DFT results

Compound	Case	Method	Isotropic part of the nitrogen-14 hyperfine tensor [MHz]	Dipolar hyperfine coupling T of ¹⁴N (A∥ = A_iso + 2T) [MHz]	Quadrupolar coupling constant CQ for nitrogen-14 [MHz]	Electric field gradient asymmetry parameter	Voronoi spin population of the atom [electrons]	Atomic s spin population ρs (PAW sphere) [electrons]
β-Si3N4	Y-for-Si substitution (YSi), charge 0, spin 1/2, about Cs symmetry, nucleus: N with 2 Si at 1.73 Å and 1 Y at 2.17 Å, with the most spin	HSE06	21.9	33.6	4.88	0.83	0.687	0.017